Simulation summary

1. the aqueous reaction H3PO4 + In(OH)2(NHInF(OH)(H2O))(H2O) → P(O)(OH)2(OInF(OH)(H2O)) + In(OH)2(NH2)(H2O), undissociated molecules at 1 mol/L in pure water, no explicit solvent: LC-ωPBE-D3(BJ)/SMD//B3LYP-D4 (remark: checked against only a few measurements) ΔG of reaction (25 °C) -35.4 kJ/mol
2. HF + SiF3(OHf(OH)3) → SiF4 + Hf(OH)4 (in water), solutes in molecular (undissociated) form, 1 M in pure water, implicit solvation only: ωB97M-V/C-PCM//B3LYP-D4 (remark: checked against only a few measurements) ΔG of reaction (25 °C) 15.6 kJ/mol